Formula; System; Method; Remark; Isotropic ⁶⁹Ga hyperfine coupling a [MHz]; Axial ⁶⁹Ga hyperfine coupling b (A∥ = a + 2b) [MHz]
wurtzite GaN; N–Mn complex (N_i–Mn_Ga), charge +1, spin 2, about Cs symmetry, nucleus: Ga with 4 N at 1.94 to 1.97 Å, 3.16 Å from the atom with the most spin, mean of 2 alike; PBEsol on HSE06 geometries; "a state with opposed spins is lower; not HSE06's ground state; the isotropic part lacks core polarization"; 14.8; 0.86